First-principles data

Within r2SCAN, neutral V_Ni (8-fold site) in AuLaNi4 [P-6m2, hexagonal] (periodic cell with 36 atoms) (remark: doubtful) is found to have a net spin moment of the cell of 7.444 μB.
Fe substituting for Ni in PdCo2NiGe2 [P3m1] (1 in 6) was studied in optB88-vdW (remark: doubtful), where its net spin moment of the cell equals 3.512 μB.
O_F in F6HfTi [Fm-3m, cubic] (O doping level: 4.17%) was studied in r2SCAN, where its net spin moment of the cell equals 7 μB and its largest spin moment on one atom equals 1.397 μB.
Sb_Bi in bismuth ferrite [R-3, rhombohedral] (sublattice concentration 1/8) was studied in HLE17, where its net spin moment of the cell equals 0.000 μB and its largest spin moment on one atom equals 1.182 μB.